First-principles data

Mg-for-Hf substitution at the (100)-plane 180° ferroelectric domain wall in o-phase (Pca2_1) Hf₀.₅Zr₀.₅O₂ (tetragonal sense reversed at the wall, polar layers in step, cation planes alternating along c, q = -2, defect at (0, 0, 0) of the non-polar parent cell, 51 Å²/defect of wall) was studied in HSE06 on r2SCAN+rVV10 geometries (remark: not checked against measurements; uncorrected for its images' field, which can attract the wall), where its size of its energy difference between the two domains equals 0.015 eV.
Si in place of Hf at the 180° domain wall on (010) in polar orthorhombic (Pca21) HfO2 (with the tetragonal pattern kept and the polar layers in register, at -2% biaxial strain across the polar axis, charge 0, defect at (0, 0, 0) of the non-polar parent's cell, one defect per 52 Å² of wall) was studied in r2SCAN on r2SCAN+rVV10 geometries (remark: not checked against measurements), where its size of its energy difference between the two domains equals 0.001 eV.
Within HSE06 on r2SCAN+rVV10 geometries, Gd replacing a host Hf atom at the head-to-tail 90° domain wall lying in the (011) plane of orthorhombic Hf₀.₅Zr₀.₅O₂ (Pca2_1, No. 29) (a twin that exchanges b and c, by the operation (a,c,b), cations ordered in planes that alternate along a, charge -1, defect at (0, 0, 0) of the non-polar parent's cell, one defect per 75 Å² of wall) (remark: not checked against measurements; the periodic cell distorts the wall's potential step; uncorrected for its images' field, which can attract the wall) is found to have a size of its energy difference between the two domains of 0.002 eV.
Within PBEsol on r2SCAN+rVV10 geometries, Al-for-Hf substitution at the (010)-plane 180° ferroelectric domain wall in o-phase (Pca2_1) Hf₀.₅Zr₀.₅O₂ (tetragonal pattern maintained, polar layers aligned, layer-by-layer cation ordering along c, -1% biaxial strain orthogonal to the polar axis, defect charge q = -1, located at (0, 0, 0) of the non-polar parent cell, one defect per 53 Å² of wall) (remark: not checked against measurements; uncorrected for its images' field, which can attract the wall) is found to have a size of its energy difference between the two domains of 0.000 eV.